| crystal | case | functional | remark | result |
|---|---|---|---|---|
| glassy Si2N2O | reaction Si-N + HCl → Si-Cl + H-N of one molecule with one Si-N bond, one site selected as typical, initial bond length 1.76 Å, attacked Si linked to 1 O and 3 N, leaving-group N to 3 Si at 134° and 139° to the bond being broken | transition-state theory on r2SCAN+rVV10 | not checked against measurements; a learned potential made the glass; no tunnelling or back reaction | base-10 logarithm of the ZPE-inclusive rate prefactor in s⁻¹ at 900 °C 13.6 |
| amorphous WO3 | reaction W-O + H2S → W-SH + H-O of one molecule with one W-O bond, at one 2.02 Å bond picked as typical, with the attacked W bonded to 5 O, and the leaving O to 2 W at an angle of 170° to the bond | transition-state theory on r2SCAN+rVV10 | not checked against measurements; a learned potential made the glass; other bonds change too; its cells are open ones, with large voids; rough, as the saddle's unstable mode wasn't resolved; the attacked bond doesn't fully break; no tunnelling or back reaction | base-10 logarithm of the ZPE-inclusive rate prefactor in s⁻¹ at 25 °C 12.1; base-10 logarithm of the ZPE-inclusive rate prefactor in s⁻¹ at 400 °C 11.8; base-10 logarithm of the ZPE-inclusive rate prefactor in s⁻¹ at 900 °C 11.7 |